Computed values

[r2SCAN+rVV10] hexagonal Tl3PO4 (thallium(I) phosphate) (space group P63, no. 173): formation enthalpy = -1.70 eV/atom
[r2SCAN+rVV10] CaLaGa2 (space group Amm2): formation enthalpy = -0.62 eV/atom
[PBEsol] hexagonal Fe3W2P (space group P63/mmc, no. 194): formation enthalpy = -0.30 eV/atom
[r2SCAN] orthorhombic GaHfGe (space group Cmcm, no. 63): formation enthalpy = -0.49 eV/atom
[vdW-DF-cx] rhombohedral GeSb2Te4 (GST124) (space group R3m, no. 160): formation enthalpy = -0.10 eV/atom [experiment: GeSb2Te4 (layered tetradymite-like, R-3m): formation enthalpy -79.14 kJ/mol (298 K, silver-saturated, extrapolated from 455-505 K, EMF of galvanic cells)]
[revTPSS] tetragonal Al2Co3Fe (space group P4/mmm, no. 123): formation enthalpy = -0.42 eV/atom
[r2SCAN+rVV10] rhombohedral TlKO2 (space group R-3m, no. 166): formation enthalpy = -1.25 eV/atom
[r2SCAN+rVV10] cubic K3SbS4 (potassium thioantimonate) (space group I-43m, no. 217): formation enthalpy = -1.07 eV/atom
[r2SCAN] T2-Al2MgC2: formation enthalpy = -0.19 eV/atom
[r2SCAN] tetragonal Ga4Co5Fe (space group P4/mmm, no. 123): formation enthalpy = -0.20 eV/atom
[HSE06+D3] hexagonal gallium(II) sulfide: formation enthalpy = -0.77 eV/atom [experiment: formation enthalpy -209.3 kJ/mol (298 K)]
[HSE06] Cu2SnSeS2 (space group Cmc21): formation enthalpy = -0.42 eV/atom